{"formula": "Ca₂Pt₄GeSi₃", "sg": "P4̄m2", "xc": "r2SCAN meta-GGA", "energy of formation [eV per atom]": -1.0}
{"formula": "Sr₃Fe₂GaO₉", "sg": "P3̄m1", "xc": "r2SCAN+U", "energy of formation [eV per atom]": -2.3}
{"formula": "Co₂Ga", "sg": "I4/mmm", "xc": "r2SCAN meta-GGA", "energy of formation [eV per atom]": -0.1}
{"formula": "K₃GdTe₂O₉", "sg": "P6₃/mmc", "xc": "r2SCAN meta-GGA", "energy of formation [eV per atom]": -1.9}
{"formula": "Zr4NbFe5", "sg": "P4/mmm", "xc": "r2SCAN meta-GGA", "energy of formation [eV per atom]": 0.0}
{"formula": "SrHfP₂", "sg": "R3̄m", "xc": "r2SCAN meta-GGA", "energy of formation [eV per atom]": -1.4}
{"formula": "NaTl₂TmF₆", "sg": "C2/m", "xc": "r2SCAN meta-GGA", "energy of formation [eV per atom]": -3.2}
{"formula": "Sc4MgAgAl2", "sg": "R-3m", "xc": "r2SCAN meta-GGA", "energy of formation [eV per atom]": -0.3}
{"formula": "HgBHS", "sg": "R3m", "xc": "r2SCAN+rVV10", "energy of formation [eV per atom]": -0.2}
{"formula": "BaPtF6", "sg": "R-3", "xc": "r2SCAN meta-GGA", "energy of formation [eV per atom]": -2.7}
{"formula": "Y2NCl3", "sg": "Pbcn", "xc": "r2SCAN meta-GGA", "energy of formation [eV per atom]": -2.5}
{"formula": "Ti₄GeSi₃", "sg": "P2₁/m", "xc": "r2SCAN meta-GGA", "energy of formation [eV per atom]": -0.7}
{"formula": "Mo₅Rh₆Pd", "sg": "Immm", "xc": "r2SCAN meta-GGA", "energy of formation [eV per atom]": -0.2}
{"formula": "Ra₂As₆O₁₁", "sg": "P1", "xc": "r2SCAN meta-GGA", "energy of formation [eV per atom]": -1.8}
{"formula": "Rb₂Pd₃Se₄", "sg": "Fmmm", "xc": "r2SCAN+rVV10", "energy of formation [eV per atom]": -0.8}
{"formula": "Ru2AlSn", "sg": "Fm-3m", "xc": "r2SCAN meta-GGA", "energy of formation [eV per atom]": -0.4}
{"formula": "LiYCr2O8", "sg": "I-4m2", "xc": "r2SCAN meta-GGA", "energy of formation [eV per atom]": -2.4}
{"formula": "Tl₂TcCl₆", "sg": "Fm3̄m", "xc": "r2SCAN+rVV10", "energy of formation [eV per atom]": -1.2}
{"formula": "Sc₃Pd₂PtIn₃", "sg": "P6̄2m", "xc": "r2SCAN meta-GGA", "energy of formation [eV per atom]": -0.9}
{"formula": "Pt4B", "sg": "R-3m", "xc": "r2SCAN meta-GGA", "energy of formation [eV per atom]": -0.2}
{"formula": "Sc₂PdPt₉", "sg": "P4/mmm", "xc": "r2SCAN meta-GGA", "energy of formation [eV per atom]": -0.8}
{"formula": "La₃Bi", "sg": "Pm3̄m", "xc": "r2SCAN+rVV10", "energy of formation [eV per atom]": -0.6}
{"formula": "GeSiSe₃", "sg": "P3̄1m", "xc": "r2SCAN+rVV10", "energy of formation [eV per atom]": -0.3}
{"formula": "Zr₆FeAl₂H₁₀", "sg": "P6̄2c", "xc": "r2SCAN meta-GGA", "energy of formation [eV per atom]": -0.5}
{"formula": "Cs3Ag2CdF9", "sg": "P-3m1", "xc": "r2SCAN meta-GGA", "energy of formation [eV per atom]": -2.3}
{"formula": "Rb₂BaCdF₆", "sg": "P2₁/c", "xc": "r2SCAN meta-GGA", "energy of formation [eV per atom]": -3.1}
{"formula": "AgZn₆Ga₂", "sg": "Immm", "xc": "r2SCAN meta-GGA", "energy of formation [eV per atom]": 0.0}
{"formula": "Ni₄Ir₃Zn", "sg": "C2/m", "xc": "r2SCAN meta-GGA", "energy of formation [eV per atom]": 0.0}
{"formula": "Ca2ScGaSe5", "sg": "Cmc21", "xc": "r2SCAN meta-GGA", "energy of formation [eV per atom]": -1.7}
{"formula": "Sr₆Si₂NH", "sg": "P2₁/c", "xc": "r2SCAN+rVV10", "energy of formation [eV per atom]": -0.6}
{"formula": "Ca₂RhPtGe₄", "sg": "Amm2", "xc": "r2SCAN meta-GGA", "energy of formation [eV per atom]": -0.7}
{"formula": "MgIn₂Se₄", "sg": "I4̄2m", "xc": "r2SCAN+rVV10", "energy of formation [eV per atom]": -0.9}